{"compound": "amorphous In-Ga-Zn oxide (In:Ga:Zn = 3:2:1)", "system": "13 non-hydroxyl O atoms (those within 4 Å of the defect) at interstitial H (charge -1; as a hydroxyl; nearest metals Ga at 2.4 Å, In at 2.7 Å, Ga at 2.8 Å, Ga at 3.0 Å and Ga at 3.0 Å)", "method": "r²SCAN", "remark": "not checked against measurements; a learned potential made the glass; metals trap two of the electrons, and in HSE06 such forms are almost never as stable as charge +1; without the cell's charged background, about 0.2 eV higher per unit of positive charge", "site-averaged initial-state O 1s CLBE shift relative to the same sites without the defect [eV]": -0.07}